Computed values

Q: What does r2SCAN+rVV10 with HSE06 band edges give for O_As in Mg5Rb2As4 in Cmcm (site 8f at 0 0.27 0.1)?
A: The luminescence band width at 300 K for capture of a hole by the defect with charge 0 is 0.37 eV.

Q: What does r2SCAN with HSE06 band edges give for Al_Ge in melilite-type MgBa2Ge2O7?
A: The PL FWHM (300 K, electron capture, initial charge 0) is 0.61 eV.

Q: What does r2SCAN with HSE06 band edges give for Ge_i in Ca3SrGe2 in Pmc2_1 (remark: further charges may be stable)?
A: The luminescence band width at 300 K for capture of a hole by the defect with charge 0 is 0.21 eV.

Task: estimate the r2SCAN with HSE06 band edges result for V_O in BiYO3 in R3c (remark: further charges may be stable).
Answer: luminescence band width at 300 K for capture of a hole by the defect with charge 0 0.52 eV

Task: estimate the DD-RSH-CAM result for V_O in tungsten trioxide in Pbcm (site 4d at 0.5 0.74 0.25) (remark: further charges may be stable; The perfect crystal gains by a distortion that a defect or a carrier set off in another calculation, so it is probably unstable at 0 K, and these numbers are for the undistorted form).
Answer: luminescence band width at 300 K for capture of a hole by the defect with charge +1 0.46 eV

Task: estimate the r2SCAN with HSE06 band edges result for O on P's site in MgGeP2 in I-42d.
Answer: luminescence band width at 300 K for capture of a hole by the defect with charge -1 0.38 eV

Q: What does DD-RSH-CAM give for Pb_Ga in indium gallium zinc oxide in R3m (remark: further charges may be stable)?
A: The luminescence band width at 300 K for capture of a hole by the defect with charge 0 is 0.68 eV.

Task: estimate the r2SCAN with HSE06 band edges result for Ir_Y in IrY3O6 in R-3.
Answer: luminescence band width at 300 K for capture of a hole by the defect with charge -2 0.45 eV

Q: What does r2SCAN+rVV10 with HSE06 band edges give for In_i in In2Ba3P4 in C2/c (remark: further charges may be stable)?
A: The PL FWHM (300 K, electron capture, initial charge +3) is 0.30 eV.

Task: estimate the HSE06 hybrid DFT result for V_W in 2H-tungsten diselenide in P6_3/mmc.
Answer: PL FWHM (300 K, electron capture, initial charge 0) 0.16 eV

Task: estimate the r2SCAN with HSE06 band edges result for Al_Ge in Sr3GeO5 in P4/ncc (remark: further charges may be stable).
Answer: PL FWHM (300 K, electron capture, initial charge 0) 0.60 eV

Task: estimate the r2SCAN with HSE06 band edges result for Mg_Lu in M-type lutetium tantalate.
Answer: PL FWHM (300 K, electron capture, initial charge 0) 0.73 eV